DFT results

r2SCAN meta-GGA run on orthorhombic Au5Pd6V in Cmmm finished: DOS at the Fermi level (SOC included) = 0.47 per eV per atom
r2SCAN meta-GGA run on monoclinic Zn2Pd2Zr in C2/m (remark: metallic, and in good metals electrons carry most of the heat) finished: K/μ = 4.74, longitudinal wave speed c_L = 4.46 km/s, shear wave velocity = 1.81 km/s, Debye-averaged speed of sound = 2.05 km/s, Debye temperature (Θ_D) = 244 K, minimum lattice thermal conductivity = 0.72 W/(m·K)
r2SCAN+U run on monoclinic SnCuF6 in C2/c finished: calculated E_g (direct) = 3.00 eV, calculated band-gap energy (incl. SOC) = 2.94 eV
r2SCAN meta-GGA run on RhPt3Ge4 in Pm finished: elastic stiffness constant C11 = 263 GPa, elastic stiffness constant C12 = 145 GPa, elastic stiffness constant C13 = 118 GPa, elastic stiffness constant C22 = 226 GPa, elastic stiffness constant C23 = 128 GPa, elastic stiffness constant C33 = 245 GPa
r2SCAN meta-GGA run on rhombohedral AgPtRh2Ba6 in R3 finished: mean Bader atomic volume of barium = 35.3 Å3, mean Bader atomic volume of rhodium = 43.5 Å3, mean Bader atomic volume of platinum = 44.3 Å3, mean Bader atomic volume of silver = 49.0 Å3
r2SCAN+rVV10 run on monoclinic Hg3Cs2Br8 in Cm finished: average QTAIM charge of Cs = 0.86 e, average QTAIM charge of Hg = 0.66 e, average QTAIM charge of Br = -0.46 e
r2SCAN meta-GGA run on orthorhombic InZnAg2Sr in Imm2 finished: optical absorption per unit volume of a small spherical particle in water between 400 and 700 nm = 28 μm²/μm³, optical absorption per unit volume of a small spherical particle in water between 700 and 1350 nm = 3.9 μm²/μm³
r2SCAN meta-GGA run on monoclinic NpInNa2S4 in P2/m finished: average volume per atom = 22.7 Å3/atom